Simulation summary

| formula | space group | theory | calculated smallest direct gap [eV] |
|---|---|---|---|
| GeSiO4 | Cmmm | r2SCANh | 4.988 |